First-principles data

Formula	Symmetry	System	Theory	net spin moment [μB/atom]
CdMnTe2	Pmmm	strained +2.4% in shear between [010] and [100]	PBEsol	0.00
Br4Cr4OS3	-	2D slab, in-plane strain: +1%, biaxial	HSE03	1.00
Co3O4Tl	I4/m	-	r²SCAN	0.00
BaNi2P2O8	R-3	+1.5% biaxial strain in the (10-10) plane	vdW-DF-cx	0.00